Compound & System & Method & Remark & Nuclear quadrupole coupling constant C_Q of ¹⁷O [MHz] \\
\hline
amorphous InGaZnO4 & O atom (bonded to 2 In and 1 Zn; 3.53 Å from the defect) at an O vacancy holding one H (charge +1; as H on metal; the missing O was bonded to 2 Ga and 1 Zn; nearest metals Ga at 1.8 Å, Zn at 2.0 Å, Ga at 2.8 Å, Zn at 3.2 Å and In at 3.3 Å) & HSE06 on r2SCAN geometries & such values missed their lab check; a learned potential made the glass & 3.83 \\